DFT results

| crystal | space group | case | method | calculated largest gap near EF [eV] | calculated energy of the lowest unoccupied state relative to the highest occupied state [eV] |
|---|---|---|---|---|---|
| Mo2SSe2Te | P3m1, trigonal | neutral S-on-Te antisite, simulation box of 24 atoms | HSE06@PBE | 1.031 | 1.031 |